Simulation summary

r2SCAN+D3(BJ) run on TaSe2 (space group Fmm2) finished: maximum first-shell bond length around selenium = 2.593 Å
HSE06 hybrid DFT run on SrSn2Se3 (space group Immm), +2.4% axial strain in the [010] direction finished: maximum first-shell bond length around selenium = 3.125 Å, average lateral strain = -0.240 %
r2SCAN meta-GGA run on La4SeS3O4 (space group Cm), external pressure of 4 GPa finished: maximum first-shell bond length around selenium = 2.218 Å, volumetric change = -3.942 %
r2SCAN+D3(BJ) run on Ti2AsPSe8 (space group C2/m), -1.2% isotropic strain within the (001) plane finished: maximum first-shell bond length around selenium = 2.617 Å, relative change in the (001) interplanar spacing = 0.490 %
r2SCAN meta-GGA run on orthorhombic Bi2Se3, -0.75% isotropic strain within the (001) plane finished: maximum first-shell bond length around selenium = 3.208 Å, relative change in the (001) interplanar spacing = 0.489 %
HSE06 hybrid DFT run on LaAlTeSe (space group Pm), -0.75% axial strain in the [010] direction finished: maximum first-shell bond length around selenium = 2.585 Å, average lateral strain = 0.235 %
DFT (PBEsol) run on Zn4SSe2Te (space group Pmm2), external pressure of 4 GPa finished: maximum first-shell bond length around selenium = 2.416 Å, volumetric change = -5.399 %
HSE06 hybrid DFT run on ordered GeSe0.25Te0.75 (space group Cm), -1.2% isotropic strain within the (001) plane (remark: doubtful: two programs disagree under PBEsol) finished: maximum first-shell bond length around selenium = 2.643 Å